First-principles data

1. V₂HfO₆ in C2/m: PBEsol bulk modulus K 112 GPa
2. Zn₃TeSe₂ in I2₁2₁2₁: SevenNet-l3i5 (machine-learned potential) E_form -0.46 eV/atom
3. D03 GaFe₃ in Fm-3m, Au replacing Fe (next to 4 Fe and 4 Ga), 1 in 24: rVV10 (remark: doubtful: it includes the strain energy of another functional's geometry) ΔE_sub 0.65 eV
4. Ag4CuIn in P3m1, (11-20) surface, 5.9 Å film: HSE12 (remark: doubtful: it includes the strain energy of another functional's geometry) γ_surf 0.77 J/m2
5. Ca2Pt2SiGe5 in Amm2: vdW-DF-C09 electronic density of states near the Fermi level (within about 0.4 eV) 0.316 states/eV per atom
6. Ga2SiS in I-42d: HSE06 calculated VBM–CBM gap 2.14 eV
7. Al₄NiPt₃Sr₂ in P-4m2, neutral Al vacancy (site 1 of 3), 30-atom cell: HSE06 electronic density of states near the Fermi level (within about 0.4 eV) 0.389 states/eV per atom
8. SiSbTe₃ in Cm: rev-vdW-DF2 unit-cell parameter a 7.048 Å, lattice parameter b 4.068 Å, c-axis length 10.39 Å, density ρ 6.095 g/cm³, average nearest-neighbor distance 2.897 Å, average nearest-neighbor distance around Si (CN = 6) 2.861 Å
9. LiNa₃Cs₂As₂ in Pm, K replacing Na (next to 3 As, 1 Li and 2 Na), 1 in 12: HISS calculated width of the largest electronic gap close to E_F 1.157 eV, calculated energy gap between occupied and unoccupied states 1.157 eV
10. PtCo₄Mo in F-43m, neutral Mo-on-Pt antisite, 24-atom cell: PBEsol+DMFT maximum dynamically screened moment of a d shell in the paramagnetic state 0.521 Bohr magnetons, max. d-shell μ_inst 1.822 Bohr magnetons
11. InPt₃La₂Si₄ in P-4m2: HSE06 electronic density of states near the Fermi level (within about 0.4 eV) 0.258 states/eV per atom
12. InCuSbS₄ in Imma: HSE06 volume per atom 21.3 Å³ per atom
13. (111) ReRb₂I₆ surface in Fm-3m, 19.4 Å film: HSE06 (remark: not the ground state) average nearest-neighbor distance 3.006 Å, film thickness t from the outermost nuclear positions 16.53 Å, smallest interatomic separation 2.719 Å
14. HfS2Cl2 in C2/m, sheet, 1 layer: HSE06+D3 average nearest-neighbor distance 2.339 Å, thickness d from the bottommost to the topmost atom 3.941 Å, unit-cell parameter a 6.365 Å, lattice parameter b 11.73 Å
15. InAuPd₂ in P4/mmm, neutral interstitial C, 32-atom cell: r²SCAN+SOC electronic density of states near the Fermi level (within about 0.4 eV) 0.323 states/eV per atom
16. Co4RhNiAl6 in Imm2: PET-OMat-S (machine-learned potential) E_form -0.67 eV/atom